| compound | case | theory | remark | shift of the vacuum level from the unmodified surface (against the potential deep in the slab) [eV] |
|---|---|---|---|---|
| hydroxylated (001) surface of anatase TiO₂, carrying 4.7 terminal OH per nm², with 3.1 HF per nm² adsorbed | simulation cell with a 1.28 nm² cross-section parallel to the surface | r2SCAN+rVV10 | - | -0.13 |
| initially bare Ge(100), with buckled dimers (p(2×2)), after adsorbing 1.6 F per nm² | 1.28 nm² cell | HSE06//r2SCAN+rVV10 | r2SCAN+rVV10 missed its lab check on level shifts | 0.61 |
| H/a-InGaZnO₄ (15.5 atoms nm⁻² adsorbed on the clean surface) | simulation cell with a 1.16 nm² cross-section parallel to the surface | RPBE//r2SCAN+rVV10 | a rebuilt layer, which a real surface needn't reach; electrons probably enter the slab's conduction band, so it's sensitive to the cell and method; one patch of a glass that a learned potential made | -0.62 |
| a-HfO₂ (initially 6.7 OH/nm²) with 6.7 OH/nm² replaced by Cl | simulation cell with a 1.20 nm² cross-section parallel to the surface | rev-vdW-DF2//r2SCAN+rVV10 | a rebuilt layer, which a real surface needn't reach; one patch of a glass that a learned potential made | 2.13 |